DFT results

Q: What does PBEsol give for Sc4TiMnNi6 (space group P-3m1)?
A: The formation energy is -0.4 eV/atom.

Task: estimate the PBEsol result for the Hg_Al defect in L21 AlCo₂Ta (1 out of 8).
Answer: density of states within about 0.4 eV of the Fermi level 0.551 states/eV per atom, spin polarisation near the Fermi level 5.17 %, net spin moment of the cell 14.68 μB and largest spin moment on one atom 0.955 μB